First-principles data

Crystal & Case & Functional & Remark & 0 K thermochemical limit for the reaction [eV] \\
\hline
process e⁻ + BF$_{3}$(NH$_{3}$) → BF$_{3}$⁻ + NH$_{3}$ (DEA, gas phase) & - & B2GP-PLYP-D3(BJ)//ωB97X-D3(BJ) & not checked against measurements & 1.41 \\
the gas-phase dissociative ionization e⁻ + BMe2(OtBu) → BMe(OtBu) + CH3⁺ + 2 e⁻ & - & PBE0-D3(BJ)//ωB97X-D3(BJ) & not checked against measurements & 14.09 \\
gas-phase dissociative electron attachment e⁻ + RhCp(CO)(NCMe) → RhCp(CO)⁻ + MeCN & NCMe: acetonitrile & r2SCAN-D4//ωB97X-D3(BJ) & not checked against measurements & -0.13 \\
electron attachment to an isolated Y(SH)$_{2}$ molecule with dissociation into neutral Y(SH) and the SH⁻ anion & - & B2GP-PLYP-D3(BJ)//ωB97X-D3(BJ) & not checked against measurements & 1.46 \\